First-principles data

| compound | symmetry | functional | result |
|---|---|---|---|
| PuSrCsCl6 | #163 | r2SCAN+U | electrons per atom (filled shells, Cs 5p) 6.0; band centre from the valence band top (filled shells, Cs 5p) -7.42 eV; electrons per atom (filled shells, Pu 6d) 1.8; electrons per atom (filled shells, Pu 5f) 5.2; band centre from the valence band top (filled shells, Pu 5f) -0.55 eV; electrons per atom (filled shells, Cl 3p) 5.6 |
| Sn2IrNiSr | #119 | r²SCAN | states at Fermi level with spin-orbit coupling 0.55 per eV per atom |